Relaxed structures from a DFT study of interstitial O near the interface of amorphous Al2O3 on amorphous SiO2

They can include metastable forms and reference structures, such as a clean host or a free molecule. Learned potentials proposed many of the starting structures, and made any amorphous part.

A periodic cell (Al52O149Si35, charge -2), relaxed in r2SCAN:
236
Lattice="11 0 0 0 11 0 0 0 24.3453" pbc="T T T"
Al 2.437 8.797 0.041
Si 7.24 7.433 0.121
Al 5.405 0.943 0.172
Al 2.596 2.877 0.188
O 1.079 2.004 0.333
O 4.271 8.737 0.265
Si 8.952 5.191 0.425
O 3.189 6.063 0.412
O 4.182 2.142 0.545
O 2.426 10.453 0.548
Al 6.018 4.941 0.663
Al 0.921 0.281 0.768
Al 10.598 2.876 0.872
O 7.693 4.409 1.138
O 6.223 6.64 1.076
O 8.212 8.414 1.07
O 9.527 1.585 1.169
Al 9.946 7.793 1.187
O 2.03 8.044 1.606
O 9.615 6.091 1.653
O 5.282 0.134 1.761
O 2.699 3.585 1.839
Al 4.445 9.588 1.885
Al 2.586 6.407 2.01
O 5.483 4.131 2.11
Al 4.264 2.926 2.216
O 0.019 3.617 2.419
Al 8.546 1.319 2.532
O 10.661 8.561 2.53
O 0.737 10.916 2.526
Al 7.528 9.138 2.633
O 5.797 8.61 2.68
Al 1.427 9.238 2.82
O 7.593 10.858 2.779
Al 7.14 4.154 3.039
Al 10.393 5.194 2.999
O 1.345 5.596 2.986
O 7.123 2.289 3.123
O 3.242 9.75 3.158
Al 5.968 0.864 3.313
Al 1.627 3.748 3.253
O 3.782 6.616 3.398
Al 5.524 7.073 3.62
O 4.466 1.965 3.667
O 8.798 4.442 3.661
O 8.425 8.241 3.811
Al 0.356 0.908 3.932
O 9.643 1.41 3.915
O 1.642 2.088 4.009
O 6.385 5.542 4.062
Al 10.32 8.008 4.244
O 10.267 6.265 4.378
O 1.095 8.576 4.444
O 2.893 4.114 4.529
Al 3.87 10.173 4.748
O 5.536 10.752 4.655
Al 3.03 5.815 4.894
Al 3.182 2.28 5.046
O 6.107 7.749 5.273
Al 9.312 2.363 5.369
O 10.702 3.424 5.409
Al 9.203 5.121 5.351
O 0.224 10.915 5.42
O 2.915 0.396 5.515
Al 7.958 8.231 5.525
O 3.584 8.707 5.679
O 7.965 10.027 5.848
Al 6.338 5.939 5.909
O 9.837 8.496 5.948
O 8.206 3.601 5.997
O 4.346 6.148 6.041
Al 1.873 8.352 5.968
O 8.104 6.457 6.086
O 1.85 6.597 6.123
Al 6.462 10.839 6.215
Al 9.666 10.371 6.324
Al 1.546 0.175 6.579
O 9.41 1.193 6.655
O 6.466 1.465 6.656
O 3.384 2.587 6.743
O 5.871 4.398 6.77
O 10.218 5.392 6.841
Al 4.83 8.046 6.829
Al 6.906 3.042 7.06
Al 10.912 3.821 7.083
O 5.764 9.552 7.151
O 1.575 9.514 7.327
O 1.077 1.441 7.692
O 1.476 4.234 7.682
Al 4.591 5.286 7.654
O 5.911 6.718 7.738
Al 9.49 6.714 7.724
Al 1.604 5.967 7.791
O 9.931 10.406 8.117
Al 2.504 2.854 8.199
Al 10.347 1.226 8.27
O 9.955 3.034 8.368
O 8.451 8.044 8.412
O 3.902 8.781 8.446
O 3.238 6.121 8.498
O 0.225 6.934 8.486
O 8.419 5.622 8.752
O 7.144 3.262 8.892
O 4.141 3.883 8.941
Al 5.52 9.594 8.915
Al 2.343 9.336 8.956
Al 7.175 6.938 9.148
Al 8.708 9.629 9.125
O 7.162 10.461 9.174
Al 8.783 3.988 9.297
O 4.891 0.142 9.625
Al 5.69 3.706 9.838
O 1.879 2.71 9.908
O 6.006 8.162 9.905
O 2.292 10.805 9.937
O 10.691 0.973 10.123
Al 3.507 5.392 10.205
Al 0.533 6.878 10.229
O 1.568 5.428 10.272
O 5.505 5.393 10.338
O 1.786 8.181 10.291
Al 6.522 0.644 10.391
Al 1.442 1.206 10.712
O 9.63 4.115 10.834
O 9.283 9.844 10.75
O 8.135 1.247 10.852
O 7.6 6.758 11.017
Al 3.886 10.799 11.037
Si 9.47 0.382 11.118
O 5.724 2.426 11.074
O 10.19 7.266 11.169
Al 1.385 3.91 11.28
O 3.867 6.853 11.253
Al 5.741 7.059 11.306
Si 2.775 7.988 11.642
O 3.209 4.139 11.685
O 3.52 9.339 11.912
O 5.694 10.896 11.854
O 2.975 0.986 11.997
Si 8.858 7.065 12.02
O 0.789 2.308 12.13
O 7.436 3.959 12.174
Si 9.02 4.274 12.322
O 9.991 0.59 12.647
Si 6.289 2.937 12.559
O 0.796 4.853 12.681
O 1.817 7.359 12.773
O 5.889 7.682 12.945
O 9.085 5.745 12.954
O 8.454 8.233 13.08
Si 10.615 1.967 13.239
O 9.579 3.175 13.349
O 5.189 3.835 13.347
Si 3.585 4.012 13.277
Si 5.971 0.212 13.415
O 6.734 1.659 13.45
Si 3.119 1.085 13.622
Si 1.527 5.952 13.567
Si 7.016 8.397 13.829
O 2.976 2.664 13.974
O 2.977 5.306 14.046
O 4.532 0.478 14.111
O 6.772 10.008 14.092
O 2.009 0.181 14.37
O 0.011 1.694 14.784
O 0.613 6.391 14.808
O 7.099 7.778 15.331
Si 0.962 0.626 15.522
O 0.17 10.38 16.145
Si 10.98 6.512 16.258
O 9.796 5.435 16.517
O 10.354 7.985 16.517
O 1.78 1.315 16.715
Si 6.89 7.853 16.919
O 1.153 6.251 17.33
O 5.433 7.239 17.285
Si 10.694 9.353 17.297
O 7.083 9.429 17.4
O 8.196 1.193 17.658
O 1.689 3.691 17.677
O 7.837 6.764 17.659
Si 8.866 5.541 17.845
O 3.204 8.204 17.908
O 8.217 4.037 18.026
Si 1.861 2.148 18.073
O 9.456 9.964 18.118
Si 7.982 10.599 18.148
Si 1.871 5.177 18.277
O 3.442 5.59 18.273
Si 4.236 7.018 18.318
O 0.77 9.046 18.447
Si 8.053 2.534 18.642
O 3.308 1.92 18.773
Si 2.262 8.928 18.993
O 9.793 6.065 19.074
O 0.765 1.583 19.15
O 2.808 10.406 19.227
O 6.559 2.317 19.257
O 7.324 10.803 19.625
O 1.137 5.151 19.73
Si 3.385 0.741 19.889
O 9.099 2.43 19.897
O 4.719 7.167 19.869
Si 6.391 1.008 20.221
O 4.888 0.48 20.29
O 2.361 8.037 20.343
Si 10.724 5.69 20.354
Si 0.833 1.366 20.78
O 2.41 1.145 21.134
O 9.735 4.685 21.147
Si 3.696 7.487 21.111
O 10.931 0.164 21.334
Si 9.675 3.101 21.279
O 0.132 6.768 21.445
O 0.228 2.678 21.479
O 6.735 1.448 21.698
O 4.367 8.693 21.95
O 3.458 6.217 22.056
O 10.075 8.931 22.113
O 8.799 2.659 22.548
Si 0.181 7.854 22.631
Si 10.13 10.466 22.582
O 8.634 0.052 22.748
Si 7.802 1.428 22.904
O 1.687 8.381 22.901
O 2.661 3.987 23.243
Si 5.147 9.169 23.259
O 5.256 10.739 23.302
Si 3.608 5.281 23.39
O 6.557 8.37 23.364
O 5.163 4.824 23.54
O 8.208 6.291 23.797
O 10.85 10.515 24.006
O 10.695 7.368 24.076
O 10.075 4.221 24.239
O 6.976 1.632 24.262

A periodic cell (Al52O149Si35, charge -2), relaxed in r2SCAN:
236
Lattice="11 0 0 0 11 0 0 0 24.3453" pbc="T T T"
Al 5.437 0.943 0.127
Al 2.522 2.756 0.126
Si 7.202 7.455 0.054
Al 2.296 8.798 0.086
O 4.137 8.948 0.241
O 0.975 1.945 0.258
Si 8.925 5.221 0.368
O 3.224 5.954 0.416
O 4.105 2.019 0.475
Al 5.949 4.913 0.594
Al 10.589 2.901 0.837
Al 0.382 0.335 0.884
O 6.106 6.633 0.853
O 1.821 10.27 0.855
O 8.209 8.376 1.049
O 7.672 4.423 1.057
Al 9.95 7.779 1.128
O 9.684 1.47 1.271
O 9.596 6.082 1.624
O 2.092 7.978 1.64
O 5.337 0.153 1.738
O 2.632 3.427 1.799
Al 4.529 9.584 1.926
O 5.464 3.972 1.968
Al 2.625 6.376 1.994
Al 4.223 2.822 2.141
O 10.995 3.611 2.397
O 10.689 8.598 2.421
Al 8.586 1.322 2.609
O 5.868 8.583 2.561
Al 7.58 9.141 2.594
Al 1.457 9.415 2.625
O 0.51 0.033 2.691
O 7.64 10.861 2.806
Al 7.178 4.183 2.918
O 1.346 5.565 2.933
Al 10.402 5.209 2.961
O 7.147 2.299 3.099
O 3.285 9.866 3.142
Al 1.626 3.754 3.204
Al 5.983 0.877 3.316
O 3.797 6.631 3.372
O 6.553 5.664 3.55
Al 5.562 7.03 3.557
O 4.437 1.952 3.666
O 8.842 4.39 3.718
O 8.55 8.388 3.844
Al 0.27 1.012 4.075
O 9.574 1.543 4.056
O 1.547 2.198 4.183
Al 10.398 8.107 4.172
O 10.317 6.346 4.314
O 2.938 4.158 4.419
O 1.121 8.733 4.36
O 5.553 10.729 4.631
Al 3.053 5.859 4.838
Al 3.863 10.211 4.785
Al 3.173 2.389 5.041
O 6.033 7.9 5.061
Al 9.296 5.246 5.309
Al 7.758 8.138 5.398
O 0.186 0.001 5.539
Al 9.18 2.538 5.461
O 2.987 0.527 5.634
O 10.509 3.683 5.573
O 3.581 8.696 5.671
O 8.074 6.452 5.893
Al 1.863 8.407 5.907
O 7.969 9.876 5.988
O 4.308 6.022 6.053
O 1.817 6.639 6.074
O 10.063 8.49 6.065
O 8.041 3.729 6.228
Al 6.412 10.689 6.231
Al 9.634 10.443 6.384
Al 1.563 0.204 6.633
O 6.396 1.345 6.586
Al 4.998 7.784 6.551
O 9.323 1.29 6.715
O 3.346 3.059 6.733
Al 7.076 5.51 7.019
O 10.108 5.674 6.978
O 5.589 9.463 7.14
Al 6.843 2.816 7.225
O 5.836 4.25 7.16
Al 10.735 4.082 7.251
Al 4.165 4.669 7.322
O 1.597 9.555 7.325
Al 9.98 7.349 7.46
O 6.204 6.923 7.647
O 1.112 1.517 7.718
O 1.353 4.331 7.757
Al 1.723 6.051 7.783
O 9.931 10.473 8.154
Al 10.334 1.31 8.321
Al 2.332 2.892 8.301
O 9.867 3.108 8.441
O 3.35 5.923 8.416
O 0.487 7.177 8.467
O 8.701 8.002 8.534
O 7.955 5.384 8.619
O 3.789 8.828 8.81
Al 5.414 9.527 8.919
O 7.045 2.953 9.035
Al 2.216 9.377 9.043
O 3.952 3.64 9.061
O 7.129 10.426 9.135
Al 7.277 7.023 9.168
Al 8.705 9.667 9.169
Al 8.584 3.907 9.389
O 4.876 0.183 9.599
Al 5.541 3.595 9.874
O 6.067 8.142 9.927
O 1.667 2.772 9.967
O 2.191 10.889 9.953
O 10.623 1.028 10.165
Al 3.513 5.373 10.191
O 1.571 5.48 10.268
Al 0.556 6.928 10.26
Al 6.483 0.628 10.381
O 5.399 5.268 10.407
O 1.687 8.279 10.443
Al 1.374 1.254 10.804
O 9.287 9.857 10.784
O 8.078 1.216 10.905
O 9.448 4.141 10.879
O 7.609 6.656 10.981
Al 3.835 10.808 10.992
O 10.15 7.208 11.142
Si 9.431 0.396 11.171
O 5.639 2.396 11.178
O 3.837 6.887 11.192
Al 1.336 3.971 11.328
Al 5.713 6.972 11.268
Si 2.785 8.026 11.683
O 3.13 4.136 11.755
O 5.663 10.861 11.833
O 2.929 1.008 11.983
Si 8.829 7.029 12.017
O 3.503 9.389 11.961
O 0.737 2.349 12.212
O 7.337 3.945 12.33
Si 8.912 4.272 12.401
O 9.959 0.606 12.693
Si 6.195 2.897 12.653
O 0.717 4.942 12.675
O 1.891 7.37 12.855
O 5.874 7.562 12.925
O 9.028 5.751 13.005
O 8.399 8.224 13.035
Si 10.568 1.984 13.307
Si 3.498 3.964 13.346
Si 5.896 0.15 13.406
O 9.531 3.189 13.409
O 6.655 1.598 13.511
O 5.095 3.78 13.454
Si 3.046 1.039 13.614
Si 1.496 5.975 13.604
Si 6.964 8.33 13.812
O 2.888 2.604 14.02
O 4.448 0.408 14.094
O 2.881 5.243 14.133
O 6.674 9.928 14.081
O 1.9 0.13 14.31
O 10.959 1.695 14.849
O 0.56 6.444 14.817
O 7.077 7.729 15.327
Si 0.921 0.587 15.516
O 0.106 10.373 16.171
Si 10.956 6.501 16.28
O 9.768 5.425 16.51
O 10.341 7.966 16.596
O 1.832 1.241 16.665
Si 6.867 7.812 16.918
O 1.133 6.175 17.327
O 5.417 7.182 17.293
Si 10.665 9.353 17.345
O 7.061 9.391 17.401
O 8.176 1.154 17.63
O 1.606 3.603 17.672
O 7.826 6.745 17.676
Si 8.845 5.51 17.841
O 3.13 8.045 17.867
Si 1.825 2.057 18.037
O 8.188 4.007 17.976
O 3.433 5.465 18.239
O 9.419 9.936 18.175
Si 7.944 10.573 18.152
Si 1.849 5.087 18.259
Si 4.205 6.908 18.3
O 0.776 9.092 18.474
Si 8.019 2.509 18.59
O 3.245 1.884 18.799
Si 2.281 8.874 18.949
O 0.713 1.397 19.047
O 9.772 5.98 19.094
O 2.979 10.307 19.069
O 6.506 2.313 19.163
O 7.258 10.819 19.614
O 1.141 5.092 19.724
Si 3.363 0.648 19.847
O 9.052 2.416 19.858
O 4.661 7.078 19.859
Si 6.342 1.052 20.186
O 4.852 0.518 20.342
O 2.349 8.045 20.339
Si 10.732 5.622 20.359
Si 0.754 1.199 20.68
O 2.304 0.88 21.063
Si 3.662 7.445 21.108
O 10.754 0.087 21.244
Si 9.711 3.016 21.233
O 9.776 4.607 21.186
O 0.269 2.582 21.333
O 0.162 6.717 21.428
O 6.709 1.616 21.625
O 4.357 8.647 21.937
O 3.39 6.188 22.065
O 9.997 8.827 22.068
O 8.934 2.476 22.535
Si 9.943 10.379 22.481
O 8.414 10.911 22.539
Si 0.173 7.828 22.592
Si 7.771 1.373 22.805
O 1.647 8.447 22.876
O 2.593 3.923 23.224
Si 5.086 9.233 23.227
O 5.208 10.806 23.203
Si 3.574 5.195 23.361
O 6.523 8.493 23.386
O 5.121 4.703 23.454
O 8.223 6.343 23.74
O 10.551 10.523 23.939
O 10.741 7.317 24.049
O 7.03 1.585 24.212
O 10.024 4.211 24.201

A periodic cell (Al52O149Si35, charge -1, net moment 1 μB), relaxed in r2SCAN:
236
Lattice="11 0 0 0 11 0 0 0 24.3453" pbc="T T T"
Al 2.441 8.556 0.077
Al 5.36 0.948 0.179
Al 2.559 2.916 0.155
O 2.956 6.215 0.238
Si 7.188 7.387 0.207
O 4.262 8.608 0.3
O 1.117 1.948 0.402
Si 8.959 5.133 0.42
O 4.109 2.142 0.536
Al 6.051 4.797 0.577
O 2.58 10.281 0.705
Al 1.081 0.207 0.811
Al 10.579 2.797 0.868
O 7.703 4.328 1.129
O 9.444 1.571 1.157
O 6.15 6.527 1.177
Al 9.901 7.755 1.246
O 8.14 8.324 1.182
O 9.586 6.032 1.657
O 1.933 7.985 1.681
O 5.192 0.171 1.781
O 2.673 3.706 1.783
Al 4.162 9.729 1.807
Al 2.431 6.296 1.924
O 5.475 4.085 2.054
Al 4.201 2.942 2.203
O 10.967 3.552 2.416
O 0.732 10.857 2.533
Al 8.529 1.287 2.555
O 10.591 8.537 2.595
O 5.698 8.594 2.649
Al 7.411 9.13 2.725
O 7.533 10.853 2.772
Al 5.462 6.829 2.913
Al 1.363 9.173 2.907
Al 7.148 4.111 2.996
Al 10.349 5.144 3.021
O 1.235 5.552 2.989
O 7.112 2.276 3.128
Al 1.563 3.698 3.224
O 3.728 6.471 3.183
Al 5.94 0.873 3.299
O 3.163 9.76 3.271
O 4.453 2.006 3.663
O 8.773 4.389 3.683
Al 0.364 0.869 3.932
O 9.649 1.367 3.928
O 1.686 2.015 3.932
O 6.375 5.617 3.884
O 8.369 8.334 3.935
O 10.165 6.272 4.34
Al 10.23 8.004 4.313
O 2.839 4.09 4.434
O 1.021 8.534 4.53
O 5.554 10.797 4.671
Al 3.018 5.797 4.778
Al 3.897 10.189 4.82
Al 3.185 2.33 5.013
Al 9.098 5.198 5.349
Al 9.407 2.371 5.373
O 10.857 3.342 5.395
O 0.261 10.89 5.443
O 3.012 0.507 5.638
O 6.067 7.829 5.557
Al 7.86 8.236 5.643
Al 6.198 5.981 5.717
O 3.578 8.718 5.75
O 4.368 5.86 5.874
O 8.347 3.624 6.035
O 7.975 6.421 6.022
Al 1.881 8.305 6.016
O 7.978 10.05 5.981
O 1.91 6.55 6.104
O 9.8 8.395 6.098
Al 6.495 10.966 6.222
Al 9.684 10.389 6.406
Al 1.584 0.141 6.599
O 6.519 1.604 6.616
O 9.49 1.218 6.686
O 3.479 2.986 6.696
O 10.235 5.471 6.745
O 6.023 4.505 6.846
Al 4.889 8.242 6.932
Al 10.912 3.912 7.028
Al 7.056 3.129 7.106
O 5.641 9.847 7.206
Al 4.298 4.601 7.263
O 1.612 9.507 7.364
O 1.222 1.45 7.704
O 1.469 4.22 7.698
Al 9.671 6.87 7.656
Al 1.735 5.937 7.813
O 6.041 7.133 7.907
Al 2.466 2.818 8.248
O 10.03 10.47 8.173
Al 10.441 1.294 8.308
O 3.428 5.889 8.335
O 10.038 3.093 8.36
O 0.369 6.965 8.439
O 8.624 8.125 8.48
O 3.947 8.805 8.536
O 8.585 5.706 8.714
O 7.266 3.313 8.92
O 4.193 3.656 8.967
Al 2.381 9.382 9.006
Al 5.573 9.683 8.967
Al 7.393 7.008 9.175
Al 8.811 9.704 9.199
Al 8.89 4.073 9.304
O 7.226 10.469 9.262
O 4.951 0.209 9.681
Al 5.762 3.683 9.825
O 1.871 2.731 9.938
O 6.08 8.161 9.9
O 2.341 10.857 9.973
Al 3.634 5.365 10.118
O 10.754 1.038 10.162
O 1.672 5.46 10.183
Al 0.606 6.893 10.206
O 1.83 8.211 10.302
O 5.541 5.335 10.37
Al 6.585 0.69 10.469
Al 1.497 1.242 10.798
O 9.393 9.896 10.813
O 8.204 1.276 10.907
O 9.699 4.157 10.855
O 7.667 6.757 11.004
O 5.827 2.438 11.098
O 10.242 7.281 11.124
Al 3.942 10.839 11.083
Si 9.55 0.439 11.176
O 3.918 6.859 11.17
Al 1.445 3.966 11.267
Al 5.786 6.981 11.29
Si 2.853 7.995 11.625
O 3.252 4.155 11.681
O 3.61 9.34 11.885
O 5.741 10.925 11.901
Si 8.93 7.094 12.011
O 3.011 0.994 12.057
O 0.863 2.372 12.184
O 7.51 3.992 12.222
Si 9.092 4.315 12.348
Si 6.359 2.97 12.59
O 0.831 4.955 12.61
O 10.08 0.648 12.697
O 1.912 7.402 12.785
O 5.942 7.679 12.896
O 9.152 5.795 12.962
O 8.495 8.272 13.04
Si 10.693 2.03 13.293
O 5.24 3.874 13.339
Si 3.634 4.037 13.273
O 9.66 3.239 13.39
Si 6.022 0.238 13.463
O 6.783 1.688 13.491
Si 1.57 5.996 13.557
Si 3.173 1.116 13.684
Si 7.054 8.403 13.797
O 3.044 2.699 14.005
O 3.003 5.323 14.039
O 6.812 10.007 14.102
O 4.586 0.499 14.161
O 2.065 0.229 14.447
O 0.073 1.76 14.838
O 0.623 6.411 14.783
O 7.131 7.751 15.283
Si 0.994 0.666 15.579
O 0.184 10.405 16.142
Si 10.961 6.541 16.224
O 9.784 5.454 16.491
O 10.325 8.013 16.471
O 1.763 1.338 16.81
Si 6.891 7.863 16.865
O 5.409 7.307 17.218
O 1.13 6.31 17.308
O 7.096 9.443 17.321
Si 10.682 9.367 17.272
O 7.798 6.759 17.631
O 8.171 1.213 17.654
O 1.71 3.764 17.681
Si 8.844 5.549 17.815
O 3.224 8.344 17.917
O 8.199 4.043 18.023
Si 1.86 2.232 18.127
O 9.449 9.991 18.092
Si 7.969 10.606 18.102
Si 1.865 5.259 18.264
O 3.425 5.703 18.253
Si 4.232 7.122 18.278
O 0.744 9.034 18.429
Si 8.033 2.542 18.649
O 3.306 1.992 18.823
O 9.766 6.088 19.044
Si 2.228 9.003 19
O 0.757 1.742 19.234
O 6.555 2.305 19.304
O 2.667 10.507 19.299
O 7.283 10.763 19.571
O 1.136 5.241 19.724
O 4.738 7.252 19.828
Si 3.353 0.808 19.932
O 9.086 2.448 19.902
Si 6.371 0.955 20.206
O 4.852 0.46 20.28
Si 10.704 5.75 20.323
O 2.354 8.089 20.335
Si 0.826 1.422 20.841
O 9.761 4.718 21.127
Si 3.695 7.514 21.057
O 2.416 1.268 21.196
O 0.026 0.116 21.323
Si 9.601 3.148 21.288
O 0.043 6.853 21.418
O 0.097 2.619 21.637
O 6.729 1.27 21.712
O 3.423 6.201 21.94
O 4.354 8.659 21.986
O 9.996 8.996 22.207
O 8.575 2.852 22.496
Si 10.214 10.533 22.62
Si 0.092 7.879 22.654
O 8.793 0.255 22.854
Si 7.772 1.501 22.909
O 1.609 8.368 22.942
O 2.593 4.011 23.204
Si 3.505 5.33 23.307
Si 5.111 9.109 23.312
O 6.518 8.3 23.438
O 5.216 10.677 23.387
O 5.056 4.897 23.559
O 8.086 6.209 23.861
O 0.02 10.529 24.004
O 10.582 7.348 24.088
O 6.887 1.709 24.236
O 10.089 4.17 24.234

A periodic cell (Al52O149Si35, charge -1, net moment 1 μB), relaxed in r2SCAN:
236
Lattice="11 0 0 0 11 0 0 0 24.3453" pbc="T T T"
Al 2.416 8.401 0.063
Al 5.362 0.978 0.164
Al 2.521 2.912 0.165
O 2.896 6.323 0.213
Si 7.14 7.392 0.254
O 1.077 1.941 0.383
Si 8.911 5.125 0.415
O 4.227 8.661 0.365
O 4.084 2.143 0.532
Al 6.008 4.79 0.589
O 2.453 10.267 0.611
Al 0.955 0.195 0.76
Al 10.536 2.78 0.862
O 7.66 4.323 1.134
O 9.436 1.522 1.164
O 6.075 6.518 1.174
Al 9.848 7.745 1.253
O 8.092 8.286 1.26
O 9.563 6.014 1.641
O 1.868 7.976 1.698
Al 3.901 9.942 1.664
O 5.162 0.171 1.761
O 2.658 3.711 1.781
Al 2.392 6.293 1.953
O 5.449 4.083 2.078
Al 4.178 2.933 2.213
O 10.936 3.511 2.414
O 0.659 10.838 2.493
Al 8.53 1.241 2.573
O 10.508 8.525 2.615
O 7.523 10.808 2.8
O 1.181 5.516 2.942
Al 5.43 6.773 2.913
O 5.769 8.473 2.889
Al 7.407 9.067 2.863
Al 1.268 9.16 2.895
Al 7.135 4.085 3.008
Al 10.323 5.118 2.995
O 7.106 2.247 3.094
Al 1.536 3.678 3.224
O 3.691 6.427 3.203
O 3.08 9.829 3.206
Al 5.947 0.843 3.293
O 4.456 1.982 3.658
O 8.76 4.367 3.682
Al 0.375 0.854 3.912
O 9.651 1.328 3.944
O 1.717 1.978 3.87
O 6.361 5.608 3.909
O 8.355 8.303 4.104
O 10.169 6.232 4.329
Al 10.191 7.96 4.343
O 2.811 4.074 4.439
O 0.984 8.494 4.51
Al 3.877 10.225 4.724
O 5.561 10.762 4.664
Al 3.055 5.76 4.833
Al 3.195 2.328 5.018
Al 9.486 2.297 5.417
O 10.957 3.242 5.401
Al 9.149 5.145 5.357
O 0.294 10.858 5.423
O 3.028 0.511 5.603
O 3.542 8.738 5.629
Al 6.231 5.892 5.741
O 4.4 5.819 5.919
Al 7.91 8.155 5.861
Al 1.844 8.295 5.992
O 8.479 3.576 6.065
O 8.012 6.311 6.051
O 1.962 6.552 6.128
O 6.128 7.693 6.134
O 7.995 9.978 6.101
O 9.865 8.327 6.161
Al 6.517 10.929 6.22
Al 9.725 10.335 6.439
O 6.644 1.567 6.529
Al 1.621 0.136 6.577
O 9.555 1.147 6.727
O 3.518 2.956 6.698
O 6.058 4.34 6.684
O 10.33 5.431 6.718
Al 4.713 8.406 6.908
Al 0.009 3.87 7.019
Al 7.168 3.065 7.096
O 5.551 9.922 7.223
Al 4.383 4.564 7.317
O 1.658 9.505 7.34
O 1.288 1.411 7.713
O 1.553 4.215 7.699
Al 9.788 6.817 7.674
Al 1.809 5.931 7.855
O 10.08 10.375 8.195
Al 10.52 1.222 8.332
Al 2.541 2.805 8.27
O 10.183 3.027 8.363
O 3.484 5.878 8.397
O 0.456 7.009 8.428
O 8.551 8.028 8.389
O 3.933 8.724 8.513
O 6.292 5.561 8.792
O 7.453 3.25 8.881
O 8.932 5.675 8.866
O 4.293 3.647 8.958
Al 2.382 9.383 9.008
Al 5.648 9.633 8.987
Al 8.793 9.623 9.164
O 7.259 10.478 9.199
Al 9.071 3.982 9.341
Al 7.534 6.806 9.295
O 4.976 0.15 9.656
Al 5.938 3.904 9.705
O 6.16 8.055 9.738
O 1.876 2.731 9.939
O 2.39 10.863 9.963
O 10.807 0.954 10.169
Al 3.609 5.359 10.212
O 1.647 5.471 10.191
Al 0.609 6.915 10.21
O 1.797 8.267 10.326
Al 6.609 0.748 10.393
Al 1.54 1.236 10.809
O 5.431 5.278 10.75
O 9.368 9.825 10.785
O 8.259 1.243 10.857
O 5.92 2.503 10.947
O 9.907 4.057 10.908
O 7.687 6.723 11.091
O 3.895 6.956 11.126
O 10.25 7.268 11.148
Al 3.988 10.856 11.082
Si 9.569 0.365 11.153
Al 1.356 3.96 11.265
Al 5.775 7.071 11.258
Si 2.829 8.052 11.643
O 3.184 4.16 11.678
O 3.59 9.392 11.924
O 5.775 10.98 11.859
O 3.065 1.029 12.045
O 7.611 3.997 12.1
Si 8.964 7.061 12.073
O 0.866 2.325 12.199
Si 9.189 4.27 12.361
Si 6.404 3.019 12.452
O 10.082 0.574 12.682
O 0.834 4.94 12.655
O 1.905 7.407 12.788
O 5.946 7.832 12.831
O 9.224 5.747 12.991
O 8.536 8.234 13.106
O 5.274 3.887 13.235
Si 3.663 4.05 13.238
Si 10.692 1.952 13.291
Si 6.091 0.309 13.412
O 6.835 1.76 13.393
O 9.664 3.168 13.421
Si 1.599 5.994 13.565
Si 3.238 1.144 13.674
Si 7.067 8.474 13.776
O 3.095 2.722 14.007
O 3.051 5.343 14.018
O 4.662 0.544 14.139
O 6.912 10.093 14.051
O 2.147 0.238 14.445
O 0.074 1.668 14.831
O 0.667 6.417 14.802
O 7.041 7.814 15.261
Si 1.056 0.634 15.569
Si 10.967 6.545 16.222
O 0.305 10.347 16.152
O 9.792 5.452 16.478
O 10.311 8.01 16.464
O 1.789 1.363 16.791
Si 6.86 7.893 16.849
O 5.391 7.333 17.249
O 1.121 6.332 17.326
Si 10.689 9.358 17.265
O 7.081 9.464 17.322
O 8.137 1.238 17.612
O 7.789 6.775 17.57
O 1.719 3.787 17.669
Si 8.827 5.565 17.782
O 3.193 8.359 17.938
O 8.168 4.065 17.994
O 9.451 10.041 18.026
Si 1.862 2.254 18.107
Si 7.963 10.635 18.074
Si 1.854 5.274 18.273
O 3.412 5.725 18.293
Si 4.213 7.148 18.303
O 0.692 8.997 18.471
Si 7.998 2.562 18.61
O 3.299 2.008 18.821
O 9.733 6.105 19.023
Si 2.186 9.009 19.015
O 0.746 1.767 19.203
O 6.518 2.32 19.263
O 2.603 10.526 19.283
O 7.297 10.8 19.557
O 1.102 5.238 19.721
Si 3.327 0.809 19.912
O 9.054 2.453 19.861
O 4.719 7.291 19.855
O 4.831 0.425 20.219
Si 6.337 0.969 20.165
Si 10.666 5.754 20.302
O 2.331 8.115 20.361
Si 0.804 1.433 20.806
O 9.714 4.72 21.094
Si 3.665 7.526 21.076
O 2.393 1.276 21.178
Si 9.572 3.15 21.246
O 10.989 0.127 21.267
O 0.003 6.837 21.416
O 0.068 2.627 21.603
O 6.639 1.321 21.68
O 3.383 6.192 21.93
O 4.308 8.634 22.059
O 9.955 8.995 22.126
O 8.544 2.853 22.452
Si 10.147 10.535 22.538
Si 0.033 7.887 22.632
O 8.715 0.249 22.743
Si 7.724 1.513 22.847
O 1.551 8.351 22.936
O 2.508 4.055 23.253
Si 3.444 5.355 23.313
Si 5.077 9.13 23.36
O 5.16 10.7 23.39
O 6.489 8.335 23.497
O 4.977 4.894 23.596
O 8.025 6.213 23.881
O 10.908 10.54 23.942
O 10.498 7.39 24.07
O 6.881 1.725 24.202
O 10.03 4.149 24.228
